ScAgZnAl [F-43m, no. 216] / PBEsol / resistivity at 300 K 12 μΩ cm
hexagonal magnesium boronitride, (11-20) in-plane biaxial strain of +0.5% / r²SCAN+rVV10 / calculated smallest direct gap 1.811 eV
In2Ga2P3As [Cmm2, no. 35] / HSE06 / calculated band gap 1.5 eV
Ba3Al2MoO9 [P-3m1, no. 164], at a pressure of 6 GPa / LDA / volume 12 Å³ per atom
In3Al2GaN6 [C2/m, no. 12] / r2SCAN / transverse speed of sound in a polycrystal 4.242 km/s / elastic Debye temperature 638.1 K
SrCo2In2 [I4/mmm, no. 139] / MS2 / density of states within about 0.2 eV of the Fermi level 0.483 states/eV per atom
HfTi2ZrN4 [P3m1, no. 156] / HISS / density of states within about 0.2 eV of the Fermi level 0.257 states/eV per atom
SrCa2LaNi [P4/mmm, no. 123], (100) in-plane biaxial strain of -2.25% / SevenNet-l3i5 (machine-learned potential) / volume 36 Å³ per atom
Li2HgBr4 [I-42m] / PET-OMAD-S+D3(BJ) (machine-learned potential) / volume 26 Å³ per atom
SrCr2C2 [I4/mmm], +1% biaxial strain in the (001) plane, other dimensions held / PET-OMat-S (machine-learned potential) (remark: without LO-TO splitting) / highest zone-center phonon frequency 578 cm⁻¹
Zn5NiO6 [C2/m, no. 12] / PBEsol+SOC / largest spin moment on one atom 1.507 μB / largest orbital moment on one atom, in size 0.141 μB
AgCu2Sn2 [P-6m2, no. 187] / rVV10 / density of states within about 0.2 eV of the Fermi level 0.388 states/eV per atom